First-principles data

formula	system	functional	remark	result
Al adatom on free-standing 1H-MoSe2 monolayer with a MoSe_3 vacancy cut from the upper face, one Mo removed with three of its Se neighbours	where it lands from above	r²SCAN+rVV10	this method missed its lab check	z − z_mid, with z_mid the mid-plane of the sheet -0.07 angstrom
low-density amorphous InGaZnO4 (5.53 g/cm³)	Zn atom (with a share of the trapped electrons; neighbours O at 1.97, 2.17 and 2.19 Å; nearest metal Zn at 2.43 Å; 3.58 Å from the defect) at interstitial H (charge -1; as a hydroxyl; nearest metals Zn at 2.6 Å, In at 2.8 Å, Ga at 2.9 Å, Ga at 2.9 Å and In at 3.1 Å)	LAK ΔSCF on r²SCAN geometries	not checked against measurements; a learned potential made the glass; it may ionize in a larger cell; metals trap two of the electrons, and in HSE06 such forms are almost never as stable as charge +1; without the cell's charged background, about 0.2 eV higher per unit of positive charge	ΔBE(Zn 2p) relative to the Zn mean in the defect-free film -0.62 eV
the gas-phase reaction [MnI2]2 → 2 MnI2	-	a collision-limit estimate on r²SCAN-D4//PBE0-D3(BJ)	not checked against measurements; a ground state's spin is unsure	log10 of an upper bound on the high-pressure rate constant in s⁻¹ at 200 °C 2.5; log10 of an upper bound on the high-pressure rate constant in s⁻¹ at 300 °C 5.3; log10 of an upper bound on the high-pressure rate constant in s⁻¹ at 400 °C 7.2
Nb adatom on free-standing single-layer hexagonal BN with a four-atom vacancy (one N plus its three nearest neighbours) and 6 O-substituted rim atoms	-	HSE06+rVV10 on r²SCAN+rVV10 geometries	the same calculation in r2SCAN+rVV10 missed its lab check; the top is a crossing of two electronic states	energy at the penetration transition state, referenced to the free atom -0.43 eV; energy at the top of the pass-through path measured from the adatom state on the pristine monolayer 0.49 eV
gas-phase reaction MoOF4 + Si(NH2)4 → Mo(OSi(NH2)3)(NH2)F4	second reactant: a molecular model of an amino group; surface modeled: silicon nitride	ωB97X-D3(BJ)	-	Hirshfeld partial charge on the Mo atom of the first reactant 1.13 e; reacting Si-N bond distance in reactant 2 1.72 angstrom; Si–N Mayer bond order in the second reactant (reacting bond) 1.18; Hirshfeld charge on Si in the second reactant 0.46 e
amorphous Si3N4 with NH2 and NH surface densities of 4.3 and 4.3 nm⁻²	etch step (*N)2SiF2 + HF(g) + H2O(g) → (*N)SiF3 + *NH + H2O(g) (HF breaking the Si-N back bond, with H2O as the proton's relay; once the site has reacted with 1 HF), at the Si that starts bonded to F at 1.59, F at 1.61, N at 1.73 and N at 1.75 Å, whose 1.73 Å bond breaks, 1.16 nm² cell	rev-vdW-DF2//r²SCAN+rVV10	not checked against measurements; a better way to the gas may need less; its edge-sharing tetrahedra may be unusually reactive; one patch of a glass that a learned potential made; one site of one small amorphous model; the surface is metastable, as it has a lower form	desorption energy E_des of the volatile product 0.54 eV
reaction Ti(N(CH3)2)3(Cp)* → Ti(cyclo[CCHCHCHCH])(N(CH3)2)3* + H* on Al-terminated Al3Ti(110)	-	harmonic transition-state theory on optB88-vdW//rev-vdW-DF2	the same calculation in rev-vdW-DF2 missed its lab check on barriers	base-10 logarithm of the forward reaction rate constant in s⁻¹ at 200 °C 1.5; base-10 logarithm of the forward reaction rate constant in s⁻¹ at 300 °C 3.4; base-10 logarithm of the forward reaction rate constant in s⁻¹ at 400 °C 4.8; log10 of the backward rate constant in site⁻¹ s⁻¹ at 300 °C and unit coverages 2.5; log10 of the fraction of gas-phase collisions with the surface that lead to reaction at 300 °C -6.8
amorphous InGaO_x (In/Ga = 1/1)	O atom (bonded to 1 In and 2 Ga; 3.20 Å from the defect) at an O vacancy (charge 0; the missing O was bonded to 1 In and 2 Ga; nearest metals Ga at 1.6 Å, In at 2.2 Å, Ga at 3.1 Å, Ga at 3.7 Å and In at 3.8 Å)	LAK on r²SCAN geometries	such values missed their lab check; a learned potential made the glass	oxygen-17 quadrupolar coupling C_Q -5.12 MHz
process e⁻ + Rh(O2CH) → Rh⁻ + O2CH (DEA, gas phase)	-	ωB97M-V//ωB97X-D3(BJ)	not checked against measurements; an atom's spin-orbit lowering may be too small	thermochemical threshold at 0 K 2.95 eV
bare Cu(111) slab	(cyclopentadienyl)tris(dimethylamido)hafnium adsorbed on a full inhibitor layer of 3-hexyne (bound by hexyne → C6H9* + ½ H2; 2.7 per nm²), less one molecule per cell,, 1.48 nm² cell, gas at 10 Pa	transition-state theory on rev-vdW-DF2//r²SCAN+rVV10	not checked against measurements; with estimated vibrations	log₁₀ of the equilibrium fractional surface coverage of the undissociated molecule at 250 °C, reactions excluded -8.0
O-site Cl dopant in amorphous InGaZnO (In/Ga/Zn = 1/3/2)	mean over sites	r2SCAN	a learned potential made the glass; not checked against measurements	reaction energy ΔE for V_O (charge 0) + ½Cl2 → filled site (charge +1) with E_F at the conduction band minimum (negative if favourable) -1.54 eV; reaction energy ΔE for V_O (charge +2) + ½Cl2 → filled site (charge +1) with E_F at the conduction band minimum (negative if favourable) -1.65 eV
ligand exchange [Ge(C2O4)(OH)2(H2O)2] + C2H2O4 → [Ge(C2O4)2(H2O)2] + 2 H2O in water	ligand, in any protonation state: oxalate	DLPNO-CCSD(T)/CBS//B3LYP-D4 plus ωB97M-V/SMD solvation with no outer waters	not checked against measurements, and ωB97M-V/SMD's mean absolute error on binding constants is 8.1 log units	base-10 logarithm of the equilibrium constant at 25 °C 4.3
glassy HfOF2	reaction HfBr* + 3 F* → Hf vacancy + HfF3Br(g) at a top Hf atom (originally bonded to 6 F), 1.39 nm² cell	rev-vdW-DF2//r²SCAN+rVV10	not checked against measurements; one site of one small amorphous model	E_des(etch product) 2.18 eV
CH3O on tetragonal MoSi2(112) with Si termination	-	r²SCAN+rVV10//rev-vdW-DF2	the same calculation in rev-vdW-DF2 missed its lab check	reaction energy to form it from the gases CH4, H2O and H2 -0.34 eV
silanol-terminated SiO2(101) in the α-cristobalite structure, α_OH = 4.9 OH/nm² (single silanols only)	reaction O-H* + Si(nPr)Cl3 → O-SiCl3* + C3H8 (first ligand exchange), 1.63 nm² cell	rev-vdW-DF2//r²SCAN+rVV10	not checked against measurements	precursor-state adsorption energy before reaction (negative = bound) -0.51 eV; energy of the separated products relative to the separated reactants -1.13 eV; energy of reaction from isolated reactants to isolated products, at the best site identified -1.21 eV; energy of the adsorbed products relative to the separated reactants, before desorption -1.39 eV; energy of desorption of the gaseous product 0.26 eV
(Mg, O)-codoped zb-AlN (Mg on 8.33% of cation sites, O on 8.33% of anion sites)	stress-free, one quasi-random Al44Mg4N44O4 cell	LDA	not checked against measurements	a-axis lattice constant 4.359 angstrom